{"compound": "V_O–F complex near the a-Al₂O₃/a-SiO₂ interface", "system": "1.2 Å from interface 2 on the amorphous Al₂O₃ side", "method": "HISS", "remark": "one site in one model; shallow levels aren't counted", "stable charge across the gap of amorphous Al2O3 [e]": 1}